Mo15Sr (space group R-3m), close pair / r²SCAN+D3(BJ)-ATM (remark: doubtful) / interaction energy of the pair (negative for attraction) -0.711 eV